Computed values

According to LAK on r²SCAN geometries, an H atom (neighbours Zn at 1.71 Å (which has 3 O), Zn at 1.73 Å (3 O), Zn at 2.23 Å (3 O); nearest O at 2.60 and 2.81 Å) at an O vacancy holding one H (charge +1; as H on metal; the missing O was bonded to 4 Zn; nearest metals Zn at 1.9 Å, Zn at 2.0 Å, Zn at 2.1 Å, Zn at 2.1 Å and Zn at 3.5 Å) in amorphous In-Zn oxide (In:Zn = 1:5) (remark: such values missed their lab check, which had only other elements; a learned potential made the glass) has a ²H QCC (C_Q) of 0.047 MHz and an EFG tensor asymmetry of 0.52.